## hexagonal Nb3GdO6 [P6322], U: 5, valence: 3
r2SCAN+U, with Gd³⁺ and U = 5 eV results
position of the highest filled 4f level by r2SCAN+U: -8.3 eV
position of the lowest empty 4f level by r2SCAN+U: 3.6 eV